Computed values

formula  system  method  remark  lower-bound estimate of the decadic logarithm of the uptake-rate ratio of TiN(100) to SiO2 at 150 °C  lower-bound estimate of the decadic logarithm of the uptake-rate ratio of TiN(100) to SiO2 at 250 °C  lower-bound estimate of the decadic logarithm of the uptake-rate ratio of TiN(100) to SiO2 at 350 °C  upper bound on log10(r_TiN(100)/r_SiO2) at 150 °C  upper bound on log10(r_TiN(100)/r_SiO2) at 250 °C  upper bound on log10(r_TiN(100)/r_SiO2) at 350 °C
clean TiN(100) vs. a-SiO2 with 4.1 OH/nm²  initial uptake of RuO4 after the inhibitor thiophene (100 Pa; a full layer wherever it stays), 10 Pa precursor partial pressure  transition-state theory on optB88-vdW//r2SCAN+rVV10 (no better than guessing on published processes)  r2SCAN+rVV10 missed its lab check on sticking probabilities; first steps on ideal surfaces, not a film's selectivity; one patch of a glass that a learned potential made; the limits are for a further step that takes 1 s or no time; the slab has a lower form; this approach missed its lab check on selectivity  10.1  9.0  8.2  22.2  21.1  20.3